Simulation summary

formula, space group, system, lab value, method, remark, result
Ti4C3N, R-3m, "+2.4% biaxial strain in the (0001) plane, other dimensions held", -, CHGNet 0.3.0 (machine-learned potential), -, strain energy E_s 20.09 meV per atom; mean biaxial stress (tension positive) 12.33 GPa
YGa2AlN4, Pm, -, -, DFT (LDA), -, conduction-band effective mass 0.23 m_e
Cs2CuAsF6, P4/mmm, -, -, DFT (PBEsol), -, B_0 38 GPa
monoclinic SnSi₅Ge₆, "C2, monoclinic", "+2% biaxial strain in (010), no Poisson relaxation", -, GFN1-xTB (tight binding), -, orientationally averaged effective hole mass (harmonic average) 0.157 m_e; strain energy E_s 9.340 meV per atom; mean biaxial stress (tension positive) 2.985 GPa
In2GaAlSb4, Cm, -, -, PBE+D3, -, min. optical phonon freq. at Γ (imag. as negative) 37.25 cm⁻¹
Pb4Nb2O9, P-3m1, at 4 GPa, -, DFT (PBE), -, orientationally averaged effective hole mass (harmonic average) 1.651 m_e
cubic perovskite KPbBr3, Pm-3m, -, -, DFT (r2SCAN), -, conduction-band effective mass 0.22 m_e
orthorhombic B₂AlAs₃, "Imm2, orthorhombic", -, -, DFT (PBE), -, cell volume per atom 16.8 Å³ per atom
rhombohedral Y₂InScO₆, "R3, rhombohedral", -, -, r2SCAN0, -, computed band gap 6.65 eV
cubic ZrNiF₆, "Fm3̄m, cubic", -, -, hybrid DFT (HSE06), -, computed band gap 6.32 eV
tetragonal MoSiC₂, "P4̄m2, tetragonal", -, -, DFT (LDA), -, formation energy per atom 0.41 eV/atom
orthorhombic NbBiPb₂O₆, "Amm2, orthorhombic", in the Ba₂BiNbO₆ lattice, -, DFT (PBEsol), -, orientationally averaged effective hole mass (harmonic average) 0.566 m_e
trigonal Bi₂Au₃, "P3̄m1, trigonal", -, -, PET-OMAD-S (machine-learned potential), doubtful: it relaxed to a cell whose proportions differ from the given one's by over 8%; without LO-TO splitting, highest optical phonon frequency at Γ 124 cm⁻¹
K2TaBiO6, P4/mmm, -, -, MACE-MPA-0 (machine-learned potential), -, cell volume per atom 14.3 Å³ per atom
trigonal TlAuAsCl, "P3m1, trigonal", -, -, DFT (LDA), -, density of states within about 0.2 eV of the Fermi energy 0.562 states/eV per atom
ScIn2AlO6, R3, "+2% uniaxial strain along [0001], other dimensions held", -, DFT (PBEsol), -, conduction-band effective mass 0.32 m_e
tetragonal VTaN, "P4/nmm, tetragonal", -, -, DFT (PBEsol), -, min. optical phonon freq. at Γ (imag. as negative) 108.9 cm⁻¹
L12 FeNi₃, "Pm3̄m, cubic", "-4.5% biaxial strain in (001), no Poisson relaxation", "unstrained FeNi3 (Cu3Au type, Pm-3m): saturation moment per atom 1.2 μB (0 K, ordered state)", DFT (LDA), -, magnetic moment 1.15 μ_B/atom
RbLiMnF6, Imma, -, -, PBE+U, -, largest local spin magnetic moment μ_spin 3.140 Bohr magnetons
LiScTaS4, P2/m, -, -, SevenNet-l3i5 (machine-learned potential), without LO-TO splitting, highest optical phonon frequency at Γ 344 cm⁻¹
orthorhombic Al₃CoWTi, "Amm2, orthorhombic", -, -, SevenNet-0 (machine-learned potential), doubtful: it relaxed to a cell whose proportions differ from the given one's by over 8%, cell volume per atom 14.4 Å³ per atom
MgZnO2, P3m1, -, -, SevenNet-0 (machine-learned potential), -, structural energy difference relative to the Cm form -1.37 meV per atom
W2MoSi6, C222, "+2.4% biaxial strain in the (001) plane, other dimensions held", -, DFT (PBE), -, strain energy E_s 21.97 meV per atom; mean biaxial stress (tension positive) 10.24 GPa
1H-AlCaSi, -, under biaxial strain of +1.5% in the (0001) plane, -, MACE-MPA-0 (machine-learned potential), without LO-TO splitting, highest optical phonon frequency at Γ 400 cm⁻¹
hexagonal ordered W₀.₅Mo₀.₅SSe, "P6̄m2, hexagonal", under biaxial strain of -2.4% in the (0001) plane, -, GFN1-xTB (tight binding), doubtful: it relaxed to a cell whose proportions differ from the given one's by over 8%, cell volume per atom 17.5 Å³ per atom
CaAl2HfO6, Imm2, -, -, DFT (PBEsol), -, computed direct band gap 4.147 eV
trigonal SnNbS₃Se, "P3m1, trigonal", -, -, DFT (PBE), -, density of states within about 0.2 eV of the Fermi energy 0.363 states/eV per atom
Hf2NiCu, Amm2, -, -, DFT (PBEsol), -, cell volume per atom 16.1 Å³ per atom
tetragonal PbGeZr₂O₆, "P4/mmm, tetragonal", -, -, DFT (PBE), doubtful, conduction-band effective mass 0.28 m_e
TiZr3O8, Pmm2, -, -, DFT (PBE), -, formation energy per atom -3.26 eV/atom
lead-tin yellow type I (SnPb₂O₄), "P4₂/mbc, tetragonal", pressure: 4 GPa, -, AM05, -, conduction-band effective mass 0.28 m_e
hexagonal AlTaHfC, "P6₃mc, hexagonal", -, -, DFT (r2SCAN), -, density 10.85 g/cm^3; average nearest-neighbor distance 2.372 Å